Calculated properties

PBEsol+DMFT predicts that V2MoN3 (R32) has a largest persistent d-electron local moment in the paramagnet of 0.103 Bohr magnetons, a largest instantaneous d-electron local moment of 1.678 Bohr magnetons and a ratio of the quasiparticle effective mass to the band mass of 1.200. r2SCAN+D3(BJ) gives orthorhombic SiHF3 (Cmc21, #36) a softest optical mode frequency at q = 0 (negative if unstable) of 39.49 cm⁻¹. DFT-r2SCAN gives orthorhombic BaZnTe2O7 (Ama2, #40) (ε_biax = -1% in the (001) plane) a softest optical mode frequency at q = 0 (negative if unstable) of 59.78 cm⁻¹. DFT-r2SCAN predicts that hollandite TiO2 (I4/m, #87) has a ρ of 3.449 g/cm^3, an average nearest-neighbor distance ⟨dNN⟩ of 1.881 Å, an a-axis lattice constant of 10.20 Å, a lattice constant c of 2.960 Å and a mean distance d_avg of the 6 nearest atoms from the Ti site of 1.968 Å. As measured, it has a density of 3.46 g/cm³ (hollandite TiO2(H)) and a = 10.161, c = 2.97 Å (hollandite TiO2(H)). DFT-r2SCAN gives monoclinic Al3GaSnSb2Te (Cm, #8) a ρ of 4.460 g/cm^3, an average nearest-neighbor distance ⟨dNN⟩ of 2.653 Å, an a-axis lattice constant of 8.761 Å, a lattice parameter b of 8.752 Å, a lattice constant c of 7.588 Å and a conventional unit cell angle β of 124.9 °. DFT (LDA) gives cubic SrZn2In (F-43m, #216) a softest optical mode frequency at q = 0 (negative if unstable) of 75.11 cm⁻¹. DFT-r2SCAN gives cubic Mg3ZrCu4 (Im-3m, #229) an atomic volume of 15.9 Å3/atom. DFT-PBEsol predicts that monoclinic Sc2AlN3 (P21/m, #11) has an atomic volume of 10.3 Å3/atom. DFT-HSE06 predicts that V3N2 (R-3c) has a density of states within about 0.2 eV of the Fermi energy of 0.453 states/eV per atom. optB88-vdW predicts that orthorhombic Ba2SnGe (Amm2, #38) (ε_biax = +2.25% in the (001) plane) has a density of states within about 0.2 eV of the Fermi energy of 0.392 states/eV per atom, an average Fermi velocity of 3.388 10⁵ m/s, a strain energy of 6.425 meV/atom and a mean in-plane stress (negative in compression) of 1.254 GPa. vdW-DF-C09 gives orthorhombic Ag2FePbS4 (Fmm2, #42) a density of states within about 0.4 eV of the Fermi energy of 0.478 states/eV per atom and a maximum atom-resolved spin moment of 2.599 Bohr magnetons. revPBE0 predicts that monoclinic In3AlN4 (Pm, #6) has a calculated band-gap energy of 2.12 eV. DFT-HSE06 gives tetragonal RbHS (I4mm, #107) a calculated smallest valence-to-conduction band gap at the same k-point of 3.891 eV. DFT-PBEsol gives tetragonal LiZnAsO4 (I-4, #82) a ΔEf of -1.62 eV/atom. MACE-MPA-0 (machine-learned potential) predicts that monoclinic K2TeSe3 (Cc, #9) has an atomic volume of 36.5 Å3/atom. PET-MAD-S 1.6+D3(BJ) (machine-learned potential) gives orthorhombic Mg3CdO4 (Imm2, #44) a softest optical mode frequency at q = 0 (negative if unstable) of 133.5 cm⁻¹, an orientation-averaged phonon thermal conductivity at 300 K of 12.83 W/(m·K) and an average lattice thermal conductivity of the isotopically pure crystal at 300 K of 13.18 W/(m·K). DFT-HSE06 predicts that rhombohedral Cu5Pb (R32, #155) has a softest optical mode frequency at q = 0 (negative if unstable) of 44.83 cm⁻¹. r2SCAN+D4 gives orthorhombic Ag3AsS4 (Pmn21, #31) a ΔEf of -0.20 eV/atom. PET-OMAD-S (machine-learned potential) predicts that Zr3Ga (Pm-3n) has an atomic volume of 20.0 Å3/atom. GLLB-SC predicts that monoclinic SrPb2O2I2 (C2/m, #12) (ε_biax = +3% in the (001) plane) has a calculated band-gap energy of 4.31 eV. r2SCAN+SOC predicts that cubic HfRuNiAl (F-43m, #216) has a density of states within about 0.2 eV of the Fermi energy of 0.625 states/eV per atom. DFT-HSE06 gives tetragonal zircon BiVO4 (I41/amd, #141) a calculated smallest valence-to-conduction band gap at the same k-point of 3.746 eV. vdW-DF-cx predicts that tetragonal SrMg2Sn2 (I4/mmm, #139) has an atomic volume of 28.2 Å3/atom. DFT-PBEsol predicts that chalcopyrite ZnSiAs2 (I-42d, #122) (at 1 GPa) (remark: doubtful) has a low-frequency dielectric constant of 14.3. DFT-HSE06 gives orthorhombic La2RuPtSi6 (Amm2, #38) a calculated band-gap energy of 0.00 eV. HSE06@PBE predicts that tetragonal SiSe2 (I-42d, #122) has a calculated smallest valence-to-conduction band gap at the same k-point of 3.238 eV. Stillinger-Weber (force field) gives Cd2Hg3S5 (R3m) a softest optical mode frequency at q = 0 (negative if unstable) of 36.55 cm⁻¹. DFT-r2SCAN predicts that orthorhombic TiGe (Imm2, #44) (in the unit cell of SnGe) has a softest optical mode frequency at q = 0 (negative if unstable) of -53.94 cm⁻¹. DFT-HSE06 gives tetragonal RhCu2Mg3 (P4/mmm, #123) a softest optical mode frequency at q = 0 (negative if unstable) of 101.9 cm⁻¹. HISS gives orthorhombic TaNbBi2O10 (Amm2, #38) a softest optical mode frequency at q = 0 (negative if unstable) of 50.11 cm⁻¹. HISS gives orthorhombic RbHPo (Amm2, #38) a calculated band-gap energy of 0.00 eV. DFT-r2SCAN predicts that trigonal YCuTe2 (P3m1, #156) has a softest optical mode frequency at q = 0 (negative if unstable) of 68.91 cm⁻¹.